Calculated properties

At the r2SCAN+rVV10 on rev-vdW-DF2 geometries level, an ordered monolayer of the silanetriol C11H24O3Si (O-H* + R-Si(OH)3 → O-Si(OH)2R* + H2O, R = undec-10-enyl) on 4H-SiC(0001), with one OH on each top Si atom (remark: this kind of calculation missed its lab check; on the hexagonally stacked one of this polytype's two terraces; the silanes aren't cross-linked) shows a packing density with the lowest energy per molecule (out of 3.49, 4.07 and 4.88) of 4.07 molecules/nm².